Computed values

| compound | functional | remark | reaction energy with each species adsorbed separately [eV] |
|---|---|---|---|
| the reaction CHCHCHCHCCHCH* → CHCHCCHCH* + C2H2* on Rh(100) | optB88-vdW//rev-vdW-DF2 | not checked against measurements | -0.37 |